## zinc-blende SiGe in #216, Ge-site B, an ordered alloy, charge -1, Td symmetry, local vibrational mode: the 2nd highest of 2, 3-fold degenerate, in a phonon gap
r²SCAN results
remark: its lab check passed, but had no case like this
harmonic wavenumber: 289 cm-1
harmonic wavenumber (64-site cell, one k-point): 289 cm-1
harmonic wavenumber (¹⁰B in place of ¹¹B at the defect's B): 290 cm-1

## Tc + Ag system (two neutral atoms in free space), collision: head-on, energy: CM frame, electronic state: lowest found
scalar-relativistic r²SCAN results
remark: not checked against measurements; r2SCAN's free Tc atom has a configuration that isn't the lowest in CCSD(T)
distance of closest approach (at 1 eV): 2.025 Å
distance of closest approach (at 3 eV): 1.903 Å
distance of closest approach (at 10 eV): 1.687 Å
distance of closest approach (at 30 eV): 1.440 Å
distance of closest approach (at 100 eV): 1.158 Å